Simulation summary

PbSb2O6-type calcium metaantimonate (P-31m) (-1.5% (0001) biaxial strain) was studied in mBJ, where its average electron effective mass equals 0.59 m0.